[GGA-PBEsol] SiO2 (silica) (I4_1/amd), (100) slab, slab thickness = 3.5 Å: electron affinity = 3.20 eV [measured: SiO2 (amorphous): electron affinity 0.9 eV (298 K)]
[GGA-PBE] Sb8Te3S9, sheet (remark: doubtful): hole mass (harmonic mean over directions) = 0.836 m_e